First-principles data

crystal; space group; case; functional; remark; result
tetragonal Pt6SbZn; P4/mmm; neutral Pt-site vacancy (next to 8 Pt, 2 Sb and 2 Zn), supercell size: 32 atoms; DFT (PBEsol); -; electronic density of states near the Fermi level (within about 0.4 eV) 0.491 states/eV per atom
tetragonal AsB4PSb2; I-42m; neutral antisite As on the P sublattice, 40-atom cell, μ_i = μ_i(pure element); PET-OMat-S (machine-learned potential); -; formation energy E_f 0.63 eV
trigonal Al4Ga3InN8; P3m1; substitutional Zn on the Al site (site 4 of 4), substitution level 1/12; DFT (PBEsol); doubtful; "total magnetization of the cell 0.276 μB; maximum local spin moment 0.034 μB"
rhombohedral CaCuPdZn; R3m; substitutional La on the Ca site, substitution level 1/8; HSE06 hybrid DFT; -; substitution energy -0.41 eV
tetragonal BLiSe2; I-42d; -; rMS-RPBEl; -; E_f -0.55 eV atom⁻¹
hexagonal GaHf2N; P6_3/mmc; neutral O at an interstitial site, 32-atom cell, μ_i = μ_i(pure element); DFT (PBEsol); -; formation energy E_f -2.80 eV
trigonal RuTe2Zr6; P31m; substitutional Se on the Te site, substitution level 1/6; SOGGA; -; electronic density of states near the Fermi level (within about 0.4 eV) 0.807 states/eV per atom
CaMgScIn; F-43m; Ag substituting for Mg, 1 in 8; DFT (PBEsol); -; substitution energy -0.50 eV
trigonal AlMoN2 (11-20) surface; P3m1; 9.0 Å slab; r2SCAN+SOC; doubtful: it includes the strain energy of another functional's geometry; surface energy 1.18 J/m²
cubic AgBaSbSr; F-43m; substitutional Bi on the Sb site, substitution level 1/8; PET-MAD-S 1.6 (machine-learned potential); -; substitution energy 0.30 eV
rhombohedral P3SSc8Te3; R-3m; neutral P self-interstitial, 30-atom cell, μ_i = μ_i(pure element); HSE06 hybrid DFT; doubtful: it includes the strain energy of another functional's geometry; formation energy E_f -3.79 eV
rhombohedral KCaBr3 (potassium calcium bromide); R-3; (0001)-oriented surface, 14.3 Å slab; r2SCAN meta-GGA; -; calculated smallest valence-to-conduction band gap at the same k-point 5.172 eV
rhombohedral polonium; -; neutral C at an interstitial site, 32-atom cell, μ_i = μ_i(pure element); HSE06 hybrid DFT; doubtful: it includes the strain energy of another functional's geometry; formation energy E_f 5.80 eV
tetragonal Hf4Ru5Y; P4/mmm; -; PET-OMAD-S (machine-learned potential); -; "VRH shear modulus G 85.48 GPa; Hill-averaged Young's modulus 220.4 GPa; single-crystal elastic constant C11 348.5 GPa; single-crystal elastic constant C12 92.86 GPa; single-crystal elastic constant C13 89.37 GPa; single-crystal elastic constant C33 330.6 GPa"
HfFeB4; Cmmm; neutral C interstitial, 24-atom cell; r2SCAN+rVV10; -; electronic density of states near the Fermi level (within about 0.4 eV) 0.336 states/eV per atom
orthorhombic PtU (001) surface; Cmcm; 7.9 Å slab; DFT-LDA; -; surface energy 1.86 J/m²